DFT results

Be4CuAl in F-43m by DFT-PBE -> lattice constant a 6.133 Å, density 3.644 g/cm³, mean distance to the nearest neighbour 2.293 Å, shortest distance from Cu to its first shell of neighbours 2.543 Å, longest distance from Cu to its first shell of neighbours 2.656 Å
AgAuBr2 in P3m1, no. 156 by PBE+D3(BJ) -> lattice constant a 4.212 Å, lattice constant c 13.75 Å, density 7.307 g/cm³, mean distance to the nearest neighbour 2.755 Å, shortest distance from Au to its first shell of neighbours 2.795 Å, longest distance from Au to its first shell of neighbours 2.821 Å